Computed values

According to HSE06, Ba2Mg(BO3)2 in R-3m has a calculated E_g (direct) of 6.55 eV, a mass density of 5.03 g/cm³ and a decomposition energy (negative if stable) of -14 meV/atom.
At the HSE06 level, KPt₂Se₃ in R3̄m shows a calculated E_g (direct) of 1.50 eV.
At the HSE06 level, GaI₃ in C2/m shows a calculated E_g (direct) of 3.16 eV.
At the HSE06 level, Na₃Lu₃Te₂O₁₂ in P1 shows a calculated E_g (direct) of 5.37 eV, a mass density of 7.02 g/cm³ and a decomposition energy (negative if stable) of 1 meV/atom.
As measured, BaY2Se4 (CaFe2O4 type, Pnma) has a density of 5.17 g/cm³ (X-ray). At the HSEsol level, BaY₂Se₄ in Cm shows a calculated E_g (direct) of 2.16 eV, a mass density of 4.75 g/cm³ and a decomposition energy (negative if stable) of 65 meV/atom.
According to HSE06, half-Heusler ZrPdSn has a calculated E_g (direct) of 1.46 eV.
At the HSEsol level, TlAlSi2Te6 in C2 shows a calculated E_g (direct) of 1.73 eV, a mass density of 4.70 g/cm³ and a decomposition energy (negative if stable) of 66 meV/atom.
At the HSE06 level, RbAlI₄ in P4₂/nmc shows a calculated E_g (direct) of 3.90 eV.